Computed values

Compound	Space group	Theory	Wavelength of the reflectance dip [nm]	R at the reflectance dip [%]
monoclinic ordered IrSn₀.₂₅Si₀.₇₅	Pm	DFT-r2SCAN	720	37
Hf6Rh7Ga16	Fm-3m	DFT-r2SCAN	700	45
rhombohedral BaCaAg₄In₂	R3̄m	DFT-r2SCAN	400	35
cubic ScNi	Pm3̄m	DFT-r2SCAN	550	31
Ca3GaGe3	Imm2	DFT-r2SCAN	660	32
BaAu2Zn2	I4/mmm	DFT-r2SCAN	500	61
orthorhombic Ti₆NbIr₅	Immm	DFT-r2SCAN	400	50
LiPd6Si4	P-6m2	DFT-r2SCAN	520	46
monoclinic V₈MoRu₂	C2/m	DFT-r2SCAN	470	58
hexagonal vanadium diselenide	P6₃/mmc	r2SCAN+rVV10	460	32
tetragonal Sr₂PdGa₃Ge₄	P4̄m2	DFT-r2SCAN	470	49
monoclinic La₃Ga₂Si₄	C2/m	DFT-r2SCAN	470	42
monoclinic Ca₈CuGa₂	C2/m	DFT-r2SCAN	570	52
hexagonal Mg₂RuAl₃	P6₃/mmc	DFT-r2SCAN	430	50
cubic Fe₂IrGe	F4̄3m	DFT-r2SCAN	420	36
monoclinic PdPtGa₂	P2₁	DFT-r2SCAN	660	50